Calculated properties

According to PBEsol, Ga2Al2AsP3 (Fmm2) has a mean distance from As to its 4 nearest neighbours of 2.438 Å.